Simulation summary

Calculations on substitutional Ti on the Ga site at a pure-edge threading dislocation (b = a) in gallium nitride in P6₃mc (Burgers vector 1/3⟨11-20⟩, line along [0001], glide plane (1-100), core structure: 5/7 ring, one defect per 10.4 Å of line) with HSE06 on r2SCAN geometries (remark: the same calculation in r2SCAN missed its lab check in Si; the core shifts or is rebuilt, so it depends on the defects' spacing) yield a segregation energy to the dislocation with EF at VBM + 1.6 eV, sign chosen so that positive means attraction of 0.27 eV and a segregation energy to the dislocation with EF at VBM + 2.8 eV, sign chosen so that positive means attraction of 1.91 eV. With r2SCAN, we obtain for interstitial Cu at the core of the 30° Shockley partial dislocation with Ga core atoms in gallium arsenide in F4̄3m (Burgers vector 1/6⟨112⟩, line along ⟨110⟩, glide plane (111), core structure: glide set, with its core atoms paired along the line, one defect per 16.0 Å of line) (remark: this method missed its lab check in Si; includes the potential of a charged line, which depends on the cell) a segregation energy to the dislocation with EF at VBM + 0.18 eV, sign chosen so that positive means attraction of 0.65 eV and a segregation energy to the dislocation with EF at VBM + 0.88 eV, sign chosen so that positive means attraction of 0.65 eV. With r2SCAN, we obtain for oxygen interstitial at the extrinsic Frank partial in silicon in Fd3̄m (Burgers vector 1/3⟨111⟩, line along ⟨110⟩, fault plane (111), core structure: 5/7 ring, with every atom fourfold, one defect per 15.4 Å of line) (remark: this method missed its lab check) a defect–dislocation binding energy for q = 0, positive for attraction of 1.39 eV. Calculations on substitutional Zn on the W site at the 1/2⟨111⟩ edge dislocation in tungsten in Im3̄m (Burgers vector 1/2⟨111⟩, line along ⟨112⟩, glide plane (110), one defect per 7.7 Å of line) with r2SCAN on PBEsol geometries (remark: this method missed its lab check) yield an Eb to the dislocation, positive if attractive of 1.22 eV. With PBEsol, we obtain for substitutional Mn on the Rh site at the 1/2⟨110⟩ edge dislocation in rhodium in Fm3̄m (Burgers vector 1/2⟨110⟩, line along ⟨112⟩, glide plane (111), one defect per 9.3 Å of line) (remark: the same calculation in r2SCAN missed its lab check in other metals) an Eb to the dislocation, positive if attractive of 0.22 eV. With RPBE on PBEsol geometries, we obtain for interstitial Mo at the 1/2⟨111⟩ edge dislocation in Mo in Im-3m (Burgers vector 1/2⟨111⟩, line along ⟨112⟩, glide plane (110), one defect per 7.7 Å of line) (remark: the same calculation in r2SCAN missed its lab check in other metals; may not be converged with the cell's size) an Eb to the dislocation, positive if attractive of 6.25 eV. With HSE06 on r2SCAN geometries, we obtain for Pt replacing Ge at a full screw dislocation in germanium in Fd3̄m (Burgers vector 1/2⟨110⟩, line along ⟨110⟩, core structure: glide set, reconstructed with a double period, one defect per 16.1 Å of line) (remark: the same calculation in r2SCAN missed its lab check in Si; an electronic state is unsure) a defect–dislocation binding energy for q = 0, positive for attraction of 1.38 eV. With HSE06 on r2SCAN geometries, we obtain for the Al vacancy at the threading edge (a-type) dislocation in aluminum nitride in P6₃mc (Burgers vector 1/3⟨11-20⟩, line along [0001], glide plane (1-100), core structure: 4 ring, one defect per 10.0 Å of line) (remark: the same calculation in r2SCAN missed its lab check in Si; may include the metastable core's own relaxation) a defect–dislocation binding energy at midgap EF, q = -1 at the core and q = -2 in the bulk, positive for attraction of 4.89 eV, a defect–dislocation binding energy for q = +1, positive for attraction of 6.37 eV, a defect–dislocation binding energy for q = -1, positive for attraction of 5.34 eV, a defect–dislocation binding energy for q = -2, positive for attraction of 4.66 eV and a defect–dislocation binding energy for q = -3, positive for attraction of 4.07 eV. With PBEsol, we obtain for 1/2⟨110⟩ edge dislocation with an O interstitial in copper in Fm3̄m (Burgers vector 1/2⟨110⟩, line along ⟨112⟩, glide plane (111), one defect per 8.7 Å of line) (remark: the same calculation in r2SCAN missed its lab check) an Eb to the dislocation, positive if attractive of 0.60 eV. With HSE06 on r2SCAN geometries, we obtain for Si interstitial at the Si core of the vacancy-type Frank partial in silicon carbide in P6₃mc (4H polytype, Burgers vector 1/4[0001], line along ⟨11-20⟩, fault plane (0001), lowest core structure found, one defect per 12.3 Å of line) (remark: the same calculation in r2SCAN missed its lab check in Si; the core shifts or is rebuilt, so it depends on the defects' spacing) a defect–dislocation binding energy at midgap EF, q = +1 at the core and q = +2 in the bulk, positive for attraction of 5.61 eV and a defect–dislocation binding energy for q = +2, positive for attraction of 5.32 eV. Calculations on substitutional Pt solute on the Ru site at the core of a basal-slip ⟨a⟩ edge dislocation in ruthenium in P6₃/mmc (Burgers vector 1/3⟨11-20⟩, line along ⟨1-100⟩, glide plane (0001), one defect per 9.3 Å of line) with PBEsol (remark: the same calculation in r2SCAN missed its lab check in other metals) yield an Eb to the dislocation, positive if attractive of 0.62 eV. With PBEsol, we obtain for substitutional Ag on the Al site at the 1/2⟨110⟩ edge dislocation in aluminum in Fm3̄m (Burgers vector 1/2⟨110⟩, line along ⟨112⟩, glide plane (111), one defect per 9.8 Å of line) (remark: the same calculation in r2SCAN missed its lab check; may be wrong, to judge by measurements) an Eb to the dislocation, positive if attractive of 0.05 eV.